Within r2SCAN, W substituting for Y (site 2 of 2) in cubic Y2O3 (Ia-3) (1 in 16) (remark: doubtful: differences from other cells or methods may come from unequal k-meshes, smearings or other settings) is found to have a largest spin moment on one atom of 1.677 μB.
Within r2SCAN, W₃TeO₁₂ (R-3) is found to have a hole mass (harmonic mean over directions) of 5.768 m_e, a median energy of the optical transitions of 4.824 eV and an energy of mixing from TeO3 and WO3 in the R-3c structure of -1.585 meV/atom.
A neutral In vacancy (site 1 of 2) in In4Al3Sb7 (Imm2) (28-atom cell, from the pure elements) was studied in optB88-vdW (remark: doubtful: it includes the strain energy of another functional's geometry), where its formation energy equals 2.01 eV.
Within HSE03, the (11-20) face of Sc₄RhAu₂Ag (R-3m) (4.7 Å film) is found to have a computed band gap of 0.00 eV.
Sc₂SbTe (P4/mmm) was studied in vdW-DF3-opt2 (remark: doubtful), where its density of states within about 0.4 eV of the Fermi level equals 0.531 states/eV per atom.
Within r2SCAN, Ti₆V₆MnCu₂ (Fmmm) is found to have a density of states within about 0.4 eV of the Fermi level of 1.154 states/eV per atom and an energy of mixing from Ti2V2Mn and Ti2V2Cu in the I4/mmm structure of 3.547 meV/atom.
The (010) face of Ti₄MoBi (C2/m) (3.4 Å film) was studied in r2SCAN, where its density of states within about 0.2 eV of the Fermi level equals 1.554 states/eV per atom.
A (100) film of PdPb2 (about 14 Å thick, with Sn for the outermost Pb) was studied in r2SCAN+SOC, where its work function equals 4.33 eV.
A (100) slab of Hf₂IrCo₂ (about 10 Å thick (on the ordered crystal's own axes), with Ni for the outermost Co) was studied in HSE06, where its computed band gap equals 0.00 eV.
Within HSE06, the (100) surface of MnFe2Pt (I4/mmm) (5.4 Å film) (remark: not the ground state) is found to have a density of states within about 0.2 eV of the Fermi level of 0.348 states/eV per atom, a spin polarisation near the Fermi level of -35.55 % and a largest spin moment on one atom of 4.290 μB.
Within HSE12, the (11-20) face of BaIrGa₂ (R-3m) (8.6 Å film) (remark: doubtful: it includes the strain energy of another functional's geometry) is found to have a surface energy of 1.00 J/m².
Within GW (G0W0@r2SCAN), a neutral O vacancy (site 2 of 8) in Cd3Ga2HfO8 (Cm) (28-atom cell) (remark: doubtful) is found to have a computed widest gap near the Fermi level of 1.177 eV.
Within AM05, a S atom occupying a Se lattice site in Y₂MnSe₄ (I4₁/amd) (1 in 16) is found to have a net spin moment of the cell of 20 μB and a largest spin moment on one atom of 4.456 μB.
Within HSE06, a P atom occupying an O lattice site in Ca₆Mg₂O (Fm-3m) (1 in 4) is found to have a substitution energy of 2.95 eV.
Ti₂CAs (P6₃/mmc) was studied in AM05, where its density of states within about 0.4 eV of the Fermi level equals 0.529 states/eV per atom.
La₂Au₄AgGa₃ (C222) was studied in r2SCAN, where its density of states within about 0.4 eV of the Fermi level equals 0.542 states/eV per atom.